With r2SCAN, we obtain for a Zn atom (bonded to 4 O; to 5 O without the defect; 2.45 Å from the defect) at interstitial H (charge -1; as H on metal; nearest metals In at 1.7 Å, Zn at 2.5 Å, Ga at 2.7 Å, Ga at 2.7 Å and Ga at 3.6 Å) in a-InGaZnO₄ (cooling rate 3 K/ps) (remark: not checked against measurements; a learned potential made the glass; usually not the lowest form at this charge; includes a lasting rearrangement of the glass; without the cell's charged background, about 0.2 eV higher per unit of positive charge; with the core hole its sign may differ) an initial-state Zn 1s binding energy relative to the average for zinc in the defect-free film of 0.08 eV and a ΔE_B(Zn 1s, initial state) with respect to the same site in the defect-free cell of 0.26 eV.